Simulation summary

With r²SCAN, we obtain for a neutral Sn vacancy defect (site 2 of 2) in SnGe₅ [Cm, No. 8] (36-atom supercell, Ge-rich conditions) an energy of formation of 2.5 eV.
Calculations on the (100) surface plane of Hf₂Co₂In [P4/mbm, No. 127] (thickness t = 3.5 Å) with HSEsol yield a calculated Eg of 0.0 eV.
Calculations on substitutional Au on the Pt site in Ti₂Pt₂InBi [Fdd2, No. 43] (substitution level 1/8) with GGA-PBEsol (remark: doubtful) yield a net spin magnetic moment per cell of 0.256 μ_B and a max. atomic spin moment ms of 0.042 μ_B.
Calculations on FeOBr [P2/c] with HSE12 yield a calculated maximum bandgap in the neighbourhood of the Fermi energy of 3.257 eV, a calculated HOMO-LUMO gap of 3.257 eV and a max. atomic spin moment ms of 4.079 μ_B.
With GGA-PBEsol, we obtain for the (110) surface plane of TiV₂ [I4/mmm, No. 139] (thickness t = 8.6 Å) a DOS near EF (about ±0.2 eV) of 1.585 states/eV per atom.
With r²SCAN, we obtain for substitutional Pt on the Ru site in RuSn₂ [I4/mcm, No. 140] (substitution level 1/8) a unit-cell edge length a of 6.416 Å, a lattice parameter c of 5.759 Å, a ⟨d⟩ from the doped site to its 10 NNs of 2.851 Å and a ΔV/V (per-atom volumes) of 0.626 %.
Calculations on substitutional Mn on the Mg site in Mg₃Ru₃Ga₂B [P31m, No. 157] (substitution level 1/9) with r²SCAN yield a unit-cell edge length a of 6.802 Å, a lattice parameter c of 3.092 Å, a ⟨d⟩ from the doped site to its 13 NNs of 2.742 Å and a ΔV/V (per-atom volumes) of -0.806 %.
With HSE, we obtain for a neutral H vacancy in CaH2O2 [P-3m1] (70-atom cell, from the pure elements) (remark: doubtful: it includes the strain energy of another functional's geometry) an energy of formation of 3.0 eV.